Simulation summary

Crystal, Case, Functional, Remark, Initial-state O 1s binding-energy shift (relative to its element's mean in the defect-free film) [eV], Initial-state O 1s binding-energy shift (relative to the same atom without the defect) [eV]
a-InGaZnO4 obtained at a quenching rate of 3 K ps⁻¹, "O atom (bonded to 1 In, 2 Ga and 1 Zn; 3.07 Å from the defect) at an O vacancy holding one H (charge +1; as H on metal; the missing O was bonded to 3 In and 1 Zn; nearest metals In at 2.1 Å, In at 2.1 Å, In at 2.5 Å, Zn at 2.7 Å and Ga at 3.1 Å)", DFT-r2SCAN, "not checked against measurements; a learned potential made the glass; without the cell's charged background, about 0.2 eV higher per unit of positive charge; with the core hole its sign may differ", -0.13, 0.12